Computed values

## adsorbate-free Ru(0001), C atom (bonded to 3 H and Pt, and to Ru of the surface; one of 2 alike) of intact adsorbed Pt(MeCp)Me3, θ = 0.99 nm⁻²
PBEsol ΔSCF on r²SCAN+rVV10 geometries results
remark: not checked against measurements; partly dissociated, with a bond stretched by over 18%; at best metastable, as a reacted form is lower
core-level C 1s binding-energy shift (relative to C bonded to 3 H and Pt in gaseous Pt(MeCp)Me3, after adding the adsorbate-free surface's work function): -0.38 eV